## intermetallic FeCo2Pt2 in I4/mmm, No. 139
WC results
net magnetization: 1.43 μB per atom